Crystal  Symmetry  Functional  Result
monoclinic RuSbS  P2₁/c  DFT (r2SCAN)  quadrupole coupling size (Sb) 505 MHz; highest NQR line (Sb) 151 MHz; field gradient Vzz (S) -3.98 ×10²¹ V/m²; field gradient's asymmetry (S) 0.37; quadrupole coupling size (S) 6.68 MHz; highest NQR line (S) 3.41 MHz
tetragonal CuNiFeF₆  P4₂nm  r2SCAN+U  quadrupole coupling size (Ni) 15.9 MHz; highest NQR line (Ni) 7.94 MHz; field gradient Vzz (Fe) 13.9 ×10²¹ V/m²; field gradient's asymmetry (Fe) 0.09
orthorhombic HfZrCo  Ima2  DFT (r2SCAN)  quadrupole coupling size (Zr) 37.9 MHz; highest NQR line (Zr) 10.6 MHz; field gradient Vzz (Co) -2.21 ×10²¹ V/m²; field gradient's asymmetry (Co) 0.08; quadrupole coupling size (Co) 22.4 MHz; highest NQR line (Co) 4.81 MHz
monoclinic Ta₂CoNi₆  C2/m  DFT (r2SCAN)  quadrupole coupling size (Co) 29.8 MHz; highest NQR line (Co) 6.01 MHz